First-principles data

DFT (r2SCAN) gives B3NP2 (space group Imm2) (-1.5% uniaxial strain along [010]) a lattice constant a of 3.009 Å, a lattice constant b of 8.900 Å, a lattice constant c of 4.260 Å, a density of 3.155 g/cm³, a mean distance to the nearest neighbour of 1.718 Å and a shortest distance from B to its first shell of neighbours of 1.573 Å.
DFT (r2SCAN) predicts that Sc2AsSe (space group #12) has a lattice constant a of 6.687 Å, a lattice constant b of 3.863 Å, a lattice constant c of 6.733 Å, a density of 4.933 g/cm³, a mean distance to the nearest neighbour of 2.711 Å and a mean distance from Se to its 6 nearest neighbours of 2.793 Å.
hybrid DFT (HSE06) predicts that Cu3VS3Te (space group #160) has a lattice constant a of 8.068 Å, a lattice constant c of 9.220 Å, a density of 4.460 g/cm³ and a mean distance to the nearest neighbour of 2.264 Å.
r2SCAN+rVV10 gives GeBi2Se4 (space group R-3m) (at 1 GPa) a lattice constant a of 4.070 Å, a lattice constant c of 38.59 Å, a density of 7.255 g/cm³, a mean distance to the nearest neighbour of 2.825 Å, a shortest distance from Se to its first shell of neighbours of 2.814 Å and a longest distance from Se to its first shell of neighbours of 3.065 Å.
DFT (r2SCAN) gives Co2PtNiAlSi (space group I212121) (-1.5% biaxial strain in the (100) plane) a lattice constant a of 5.492 Å, a lattice constant b of 5.394 Å, a lattice constant c of 10.65 Å, a density of 8.984 g/cm³, a mean distance to the nearest neighbour of 2.302 Å and a shortest distance from Al to its first shell of neighbours of 2.329 Å.
DFT (r2SCAN) predicts that Sc3Zr (space group #25) has a lattice constant a of 3.291 Å, a lattice constant b of 5.137 Å, a lattice constant c of 5.746 Å, a density of 3.866 g/cm³ and a mean distance to the nearest neighbour of 3.189 Å.
DFT (r2SCAN) gives PdCuP2 (space group #164) a lattice constant a of 3.652 Å, a lattice constant c of 5.156 Å, a density of 6.468 g/cm³, a mean distance to the nearest neighbour of 2.460 Å and a mean distance from Pd to its 8 nearest neighbours of 2.515 Å.
DFT (r2SCAN) gives Nb2TiSiC4 (space group #156) (+0.8% uniaxial strain along [11-20]) a lattice constant a of 3.339 Å, a lattice constant c of 10.69 Å, a density of 4.964 g/cm³, a mean distance to the nearest neighbour of 1.996 Å, a shortest distance from Nb to its first shell of neighbours of 2.060 Å and a longest distance from Nb to its first shell of neighbours of 2.090 Å.